Simulation summary

[DFT-r2SCAN] tetragonal Co2Sc5Te [I4/mcm]: magnetisation = 0.077 T, spin polarisation at Fermi level = -5 %
[DFT-r2SCAN] trigonal Mo2NbTi6 [P-3m1]: magnetisation = 0.15 T, spin polarisation at Fermi level = 32 %
[DFT-r2SCAN] triclinic InRuLa3 [P-1]: magnetisation = 0.036 T, spin polarisation at Fermi level = 9 %
[DFT-r2SCAN] rhombohedral ZnRhNiBa [R3m]: magnetisation = 0.047 T, spin polarisation at Fermi level = -10 %
[r²SCAN+U] orthorhombic FeNa5F8 [Cmmm]: magnetisation = 0.30 T
[DFT-r2SCAN] cubic CrEu2H6 [Fm-3m]: magnetisation = 1.38 T, spin polarisation at Fermi level = 100 %
[r²SCAN+U] monoclinic CrFeRbF6 [C2]: magnetisation = 0.54 T
[r²SCAN+rVV10] Ba7SrAu3 [Cm]: magnetisation = 0.012 T, spin polarisation at Fermi level = 3 %